DFT results

monolayer α-In2Se3-type Al2Se2Te whose planes run Se, Al, Te, Al, Se from the bottom, uniform polarization reversal at fixed lattice, at the transition state
functional: r²SCAN+rVV10
remark: not checked against measurements
longest Al–Te contact around Al in 6-fold coordination: 3.18 Å